Calculated properties

* C4H6CuO5 [No. 31]: r²SCAN+rVV10 site moments (Cu) 0.69 μB
* IrPdPt2 [No. 123]: DFT (r2SCAN) site moments (Ir) 0.33 μB, site moments (Pd) 0.17 μB, site moments (Pt) 0.16 μB
* LaCoNiSi2 [No. 119]: DFT (r2SCAN) site moments (Co) 1.23 μB, site moments (Ni) 0.32 μB
* La2Sc4Si3O2 [No. 139]: DFT (r2SCAN) site moments (La) 0.12 μB, site moments (Sc) 0.04 μB
* TaMn2Ni9 [No. 123]: DFT (r2SCAN) site moments (Ta) -0.06 μB, site moments (Mn) 3.67 μB
* C12H12CuN10O2 [P21/c]: r²SCAN+rVV10 site moments (Cu) 0.67 μB
* Am(NO3)(SO4)·3H2O [No. 11]: r²SCAN+rVV10 site moments (Am) 5.50 μB
* Ce2ThN3 [No. 164]: DFT (r2SCAN) site moments (Ce) 0.69 μB
* FeIrO5 [No. 2]: r²SCAN+U site moments (Fe) 3.78 μB
* RbPu2S6 [Immm]: r²SCAN+rVV10 site moments (Pu) 4.40 μB
* NiRh2 [No. 63]: DFT (r2SCAN) site moments (Ni) 0.97 μB
* USn2S4 [No. 55]: r²SCAN+rVV10 site moments (U) 1.90 μB
* Li2Ti2(PO4)3 [No. 60]: r²SCAN+U site moments (Ti) 0.38 μB
* Cs2VIBr5 [I4mm]: r²SCAN+U+rVV10 site moments (V) 1.11 μB, site moments (I) -0.04 μB
* MnRh2Ir5 [No. 139]: DFT (r2SCAN) site moments (Mn) 3.38 μB, site moments (Rh) -0.32 μB
* CrWO4 [No. 14]: r²SCAN+U site moments (Cr) 2.50 μB, site moments (W) 0.52 μB
* Tl2ScNb6Cl18 [No. 148]: DFT (r2SCAN) site moments (Nb) 0.10 μB
* Ni2RhIr3 [No. 15]: DFT (r2SCAN) site moments (Ni) 0.22 μB, site moments (Rh) 0.07 μB
* Tl3VBr7 [C2]: r²SCAN+U+rVV10 site moments (V) 1.78 μB
* LaNiO3 [I4/mcm]: r²SCAN+U site moments (Ni) 1.19 μB
* Cu2Cr2O7 [No. 15]: r²SCAN+U site moments (Cu) 0.50 μB, site moments (Cr) -0.63 μB
* Rb2U3SnS8 [R3m]: r²SCAN+rVV10 site moments (U) 1.89 μB
* Eu5Pt2 [C2/c]: DFT (r2SCAN) site moments (Pt) -0.10 μB
* NbMn2Co3 [No. 65]: DFT (r2SCAN) site moments (Nb) -0.31 μB
* Co2Rh2IrPt2 [No. 12]: DFT (r2SCAN) site moments (Co) 2.20 μB, site moments (Rh) 0.58 μB, site moments (Ir) 0.56 μB, site moments (Pt) 0.20 μB
* Mn3CrO8 [No. 166]: r²SCAN+U+rVV10 site moments (Mn) 2.71 μB, site moments (Cr) 1.79 μB
* Ca4MnTa3N8 [No. 166]: DFT (r2SCAN) site moments (Mn) 3.94 μB
* Ba3Mn2ScO9 [P63/mmc]: r²SCAN+U site moments (Mn) 2.52 μB
* CeNiSi [I41md]: DFT (r2SCAN) site moments (Ce) 0.53 μB, site moments (Ni) -0.07 μB
* TiNbMn2 [No. 123]: DFT (r2SCAN) site moments (Ti) -0.42 μB, site moments (Nb) -0.35 μB, site moments (Mn) 0.84 μB
* VO(SO4)·H2O [No. 19]: r²SCAN+U site moments (V) 0.77 μB
* Sr2UMoO6 [No. 14]: r²SCAN+U site moments (U) 0.97 μB, site moments (Mo) 1.72 μB